monoclinic Cs4AuI2Cl (P2/m, no. 10) by mBEEF → heat of formation -1.60 eV/atom